Calculated properties

formula; system; theory; remark; result
free-standing slab model of the anatase (I41/amd) TiO₂ (101) surface containing 4 cation layers; 1 × (one O → 2 Cl) per face, 2×1 cell, 39 Å²; r2SCAN+rVV10; not checked against measurements; "spacing between cation layers 1 and 2 (counted from the surface, mean of both faces) 3.535 Å; spacing between cation layers 2 and 3 (counted from the surface, mean of both faces) 3.523 Å"
a free-standing (110) film of 10 cation layers cut from rock salt (Fm-3m) GaN; 2×2 cell, with 5 H2O taken up on each face per 50 Å² cell; r2SCAN+rVV10; not checked against measurements; "spacing between cation layers 1 and 2 (counted from the surface, mean of both faces) 1.958 Å; spacing between cation layers 2 and 3 (counted from the surface, mean of both faces) 1.538 Å; spacing between cation layers 3 and 4 (counted from the surface, mean of both faces) 1.478 Å; spacing between cation layers 4 and 5 (counted from the surface, mean of both faces) 1.496 Å; spacing between cation layers 5 and 6 (counted from the surface, mean of both faces) 1.484 Å"
unsupported 5-cation-layer HfO₂ (111) slab cleaved from the cubic Fm-3m phase; O → NH substitution, 2 per 44 Å² on each side; r2SCAN+rVV10; "not checked against measurements; the film left that phase as it relaxed, and what it became depends on the search"; "spacing between cation layers 1 and 2 (counted from the surface, mean of both faces) 2.918 Å; spacing between cation layers 2 and 3 (counted from the surface, mean of both faces) 2.956 Å"